{"formula": "Co", "sg": "Fm-3m", "case": "isolated [110] nanowire with a diameter of 0.99 nm, made, 18 atoms per unit cell, T = 300 K, transport along the wire axis", "xc": "r²SCAN on rescaled PBEsol geometries", "remark": "not checked against measurements; a lower magnetic state may have been missed", "ballistic electrical conductance for a chemical potential shift of -0.2 eV [G₀]": 12.8, "ballistic electrical conductance for a chemical potential shift of -0.1 eV [G₀]": 12.8, "ballistic electrical conductance for a chemical potential shift of +0.1 eV [G₀]": 13.4, "ballistic electrical conductance for a chemical potential shift of +0.2 eV [G₀]": 12.8}
{"formula": "amorphous In-Ga-Zn-O (In:Ga:Zn = 3:2:1)", "case": "Zn atom (neighbours O at 1.98, 1.98 and 1.99 Å; H at 1.67 Å; nearest metal Zn at 3.15 Å; 1.67 Å from the defect) at an O vacancy with one H 2.4 Å away (charge -1; as H on metal; the missing O was bonded to 1 In, 1 Ga and 2 Zn; the metals nearest to the vacant site are In at 1.7 Å, In at 1.9 Å, Ga at 2.5 Å, In at 2.5 Å and In at 3.4 Å)", "xc": "r²SCAN ΔSCF", "remark": "not checked against measurements; a learned potential made the glass; it may ionize in a larger cell; metals trap two of the electrons, and in HSE06 such forms are almost never as stable as charge +1; without the cell's charged background, about 0.2 eV higher per unit of positive charge", "EB(Zn 2p) − ⟨EB(Zn 2p, defect-free film)⟩ [eV]": 0.01}